DFT results

- Al on W's site in a stack of amorphous HfO2 between W(110) electrodes with 6.2 more O per nm², in the electrode's outer plane at interface 1, at a site bonded to 2 O + 6 W, 8.8×10¹³ per cm²: PBEsol (remark: one site in one model) net atomic charge of Al from Bader analysis 1.66 e
- a-Ta2O5 with 4.7 OH/nm², reaction O-Hf(C5H5)(NMe2)2* + H2O → O-Hf(C5H5)(NMe2)(OH)* + HNMe2 (co-reactant's ligand exchange; following O-H* + HfCp(NMe2)3 → O-Hf(C5H5)(NMe2)2* + HNMe2; the grafted Hf is bonded to one O of the surface), 1.27 nm² supercell: r2SCAN+rVV10 (remark: one patch of a glass that a learned potential made) transition-state interatomic distance of the Hf–O bond made in the reaction 2.41 Å, transition-state interatomic distance of the H–O bond made in the reaction 1.62 Å, transition-state interatomic distance of the H–N bond made in the reaction 1.40 Å, TS bond length of the shorter of the two O–H bonds that are cleaved 1.01 Å, R(O-H) in the transition-state geometry, longer of the two bonds broken 1.14 Å, TS bond length of the Hf–N bond that is cleaved 2.18 Å
- hydroxylated m-HfO2(-111) with 2.3 terminal and 2.3 bridging OH groups per nm², band of the symmetric C-H stretch of CH3 bonded to C (one mode per cell) at the reacting site after the step O-H* + ZnEt2 → O-ZnEt* + C2H6, 1.3 nm² surface cell: rev-vdW-DF2 (remark: not checked against measurements; the product may have lower forms) surface-normal component of the infrared intensity per cell 0.9 km/mol
- SiO2 (P3121), α-quartz type, under purely uniaxial tensile stress along [2-1-10]: r2SCAN (remark: this method missed its lab check; in r2SCAN an instability sets in before the peak) ideal strength normalized by Young's modulus 0.647
- otherwise clean Ge(001)-2×1, reaction SiH2Cl* → SiH2* + Cl* (decomposition of an adsorbed fragment; the group's Cl moves to a surface Ge atom that is three or more bonds from its site, and its Si atom bonds to a surface Ge atom that is two bonds from its site) at the two atoms of one dimer (Ge-SiH2Cl and Ge-Cl), 2.56 nm² cell: rev-vdW-DF2//r2SCAN+rVV10 (remark: not checked against measurements; a state with two lone dangling bonds may have a lower, spin-polarized form; other bonds change too) reaction energy (ΔE_rxn) 0.74 eV
- amorphous-phase InGaZnO4, O atom (neighbours Ga at 1.84 Å (which has 4 O), Zn at 1.91 Å (4 O), Zn at 2.24 Å (4 O), In at 2.27 Å (5 O)), quenched sample no. 2, free of defects, convolved with a 1 eV broadening function, energies calibrated on the observed peak of ZnO: r2SCAN with a full core hole (remark: not checked against measurements; a learned potential made the glass) σ_peak (O K-edge absorption, 1st of 4 peaks) 1.10 Mb, O K-edge XAS intensity at the top of peak 2 of 4 (as a cross section) 1.02 Mb, O K-edge NEXAFS cross section at the 3rd of 4 maxima 0.78 Mb, O K-edge absorption cross section at the 4th of 4 peaks 0.37 Mb
- amorphous indium gallium zinc oxide with an atomic ratio of In:Ga:Zn = 1:2:1, Zn atom (neighbours O at 1.94, 1.97, 2.01 and 2.05 Å; nearest metal In at 2.96 Å; 4.78 Å from the defect) at an O vacancy holding two H (charge +1; as H2; the missing O was bonded to 1 In, 1 Ga and 1 Zn; nearest metals Ga at 2.0 Å, Zn at 2.0 Å, In at 2.9 Å, Ga at 3.1 Å and Ga at 3.2 Å): r2SCAN (remark: not checked against measurements; a learned potential made the glass; the isotropic part lacks core polarization; this form is never the stable one in HSE06) A_iso(⁶⁷Zn) 12.7 MHz, smallest-magnitude principal value of the ⁶⁷Zn hyperfine tensor 11.9 MHz, intermediate-magnitude principal value of the ⁶⁷Zn hyperfine tensor 12.3 MHz, principal ⁶⁷Zn HFCC (largest in magnitude) 13.8 MHz
- amorphous Si2N2O functionalized with NH2 at 1.7/nm², OH at 3.4/nm² and NH at 3.4/nm², reaction aniline → NHPh* + H* (by N-H scission, opening one of the surface's Si-N bonds), 10 Pa gas pressure, 1.18 nm² cell: transition-state theory on rev-vdW-DF2//r2SCAN+rVV10 (remark: this method missed its lab check on sticking probabilities; its edge-sharing tetrahedra may be unusually reactive; one patch of a glass that a learned potential made; the slab has a lower form; with estimated vibrations) log10(k/s⁻¹) from the adsorbed state at 250 °C -2.3
- F-terminated amorphous Al2O3 (7.2 F nm⁻²), C atom (bonded to H, O and 2 C) of intact adsorbed iPrOH, adsorbed at an areal density of 0.90/nm²: r2SCAN+rVV10 (remark: one small patch, and a learned potential made the glass; the surface is metastable, as it has a lower form) C-H bond distance 1.09 Å, C-O bond distance 1.49 Å, interatomic distance between bonded C atoms 1.51 Å, height above the topmost non-hydrogen atom of the adsorbate-free surface 0.9 Å
- HfZrO4 (P-1), Pb on the Zr site, chemically ordered alloy, elemental reservoirs (Δμi = 0 for all species): r2SCAN with HSE06 band edges (remark: not checked against measurements) formation energy for EF in the middle of the band gap 8.79 eV, q minimizing the formation energy E_f(q) at EF = Eg/2 above the VBM 0.00 e
- decomposition of *CCC to *C2 and *C over IrSi(011) with Si termination (axis convention b < a < c): RPBE//rev-vdW-DF2 (remark: not checked against measurements) ΔE of reaction with adsorbates at infinite separation 0.77 eV
- 2×1-reconstructed clean Si(001) surface at −3.0% biaxial in-plane strain, reaction P (second layer) + Si (top layer) → P (top layer) + Si (second layer) (direct exchange between the top two layers; the two bonded atoms swap places directly, with no adatom or vacancy to help), 2.22 nm² supercell: transition-state theory on RPBE//r2SCAN+rVV10 (remark: not checked against measurements) log10 of the rate constant in s⁻¹ at 400 °C 5.6, log10 of the rate constant in s⁻¹ at 600 °C 7.4, log10 of the rate constant in s⁻¹ at 800 °C 8.6, log10 of the rate constant in s⁻¹ at 1000 °C 9.3
- 4H-SiC (P63mc), Os on Si's site, in its lowest form at each charge: DD-r2SCAN (remark: not checked against measurements) defect relaxation volume for q = 0 6.2 Å^3, biaxial strain coefficient of the formation energy, (001) plane, tensile strain positive, charge state q = 0 -161 meV/%, strain derivative of the defect formation energy under uniaxial tension along [100], charge state 0 -64 meV/%
- p(2×2) asymmetric-dimer reconstruction of clean Si(100), I atom (bonded to Si) of intact adsorbed SiH2I2, adsorbed at an areal density of 0.85/nm²: r2SCAN+rVV10 (remark: at best metastable, as a reacted form is lower) I-Si bond distance 2.43 Å, height above the topmost non-hydrogen atom of the adsorbate-free surface 3.6 Å
- elementary step Al(C2H5)3Cl* + * → Al(C2H5)3* + Cl* on θ-CuAl2(001) with Al termination: optB88-vdW//rev-vdW-DF2 (remark: the same calculation in rev-vdW-DF2 missed its lab check; the saddle is mainly another motion than the bond's breaking) forward barrier Ea,fwd, referenced to the adsorbed reactant 0.45 eV
- TiN (Fm-3m), randomly placed Si atoms on Ti sites, 2.9 per 100 lattice sites, or 6% of the Ti sites: r2SCAN on PBEsol geometries g(EF), electronic density of states per atom at the Fermi level 0.38 states/(eV atom)
- single gas-phase pair of neutral Y and Rh atoms, lowest electronic state found, relative to the separated-atom limit: scalar-relativistic MP2 (remark: not checked against measurements) interaction energy at a separation of 0.3 Å 10494.1 eV, interaction energy at a separation of 0.45 Å 3551.2 eV, interaction energy at a separation of 0.5 Å 2555.7 eV, interaction energy at a separation of 0.7 Å 862.0 eV, interaction energy at a separation of 0.8 Å 518.6 eV, interaction energy at a separation of 0.9 Å 307.1 eV
- bare Ru(0001), full inhibitor layer of 2,2,6,6-tetramethyl-3,5-heptanedione (enol) (bound by Hthd → C11H19O2* + ½ H2), 1.57 nm² cell, 1.9 molecules per nm²: rev-vdW-DF2//r2SCAN+rVV10 (remark: r2SCAN+rVV10 missed its lab check on layers' densities and losses) mean reaction energy, ΔE_rxn, per molecule -1.15 eV, reaction energy for refilling the vacancy left by the most weakly bound molecule -0.53 eV
- gaseous W(PF3)2⁻, anion of: bis(trifluorophosphine)tungsten: ωB97M-V//ωB97X-D3(BJ) multiplicity of the most stable spin state 2
- amorphous indium gallium zinc oxide with an atomic ratio of In:Ga:Zn = 4:2:3, O atom (bonded to 1 In and 3 Zn; 2.95 Å from the defect) at interstitial H (charge +1; as a hydroxyl; nearest metals Zn at 2.3 Å, Zn at 2.6 Å, Zn at 2.7 Å, In at 2.8 Å and In at 2.8 Å): HSE06 on r2SCAN geometries (remark: such values missed their lab check; a learned potential made the glass) ¹⁷O QCC (C_Q) -3.32 MHz
- CoSi2 (Fm-3m), CaF2-type, uniaxial tensile stress along [100] superimposed on a fixed hydrostatic pressure of 8 GPa, other stresses relaxed, stress and strain measured from the pressurized state: r2SCAN (remark: run without spin, though a magnetic state lies lower at the highest stress; past the first instability in r2SCAN) true axial stress σt under 60% tensile strain 51.2 GPa, true axial stress σt under 62.5% tensile strain 51.1 GPa, true axial stress σt under 65% tensile strain 50.9 GPa, true axial stress σt under 67.5% tensile strain 50.5 GPa, true axial stress σt under 70% tensile strain 50.0 GPa
- reactant complex of the gas-phase oxidative addition MoCp(CO)(NO) + Si2H6 → Mo(SiH3)2Cp(CO)(NO), multiplicity: singlet: ωB97X-D3(BJ) Mo–H distance for the extra bond between the two reactants 1.73 Å, Mo-H MBO (additional reactant–reactant bond) 0.59, net Hirshfeld charge on the first reactant moiety 0.18 e
- WF(NH2)⁻ + F dissociation channel of electron attachment to an isolated WF2(NH2) molecule: r2SCAN-D4//ωB97X-D3(BJ) (remark: not checked against measurements; a ground state's spin is unsure) thermodynamic threshold (T = 0 K) 5.27 eV
- amorphous Ga-Zn mixed oxide with a molar Ga-to-Zn ratio of 1:5, interstitial H (charge 0; as H on metal; nearest metals Zn at 1.7 Å, Zn at 1.8 Å, Zn at 3.1 Å, Zn at 3.3 Å and Ga at 3.3 Å): r2SCAN (remark: not checked against measurements; a learned potential made the glass; the structure isn't a minimum in HSE06; this form is never the stable one in HSE06) rms width of the whole ESR spectrum from In, Ga and H hyperfine coupling 5.1 mT, second-moment width √M2 of the full In, Ga and H ESR hyperfine envelope omitting the nucleus with the largest share of M2 0.5 mT, participation ratio (PR) of the spin density as a fraction of a roughly 150-atom cell 0.104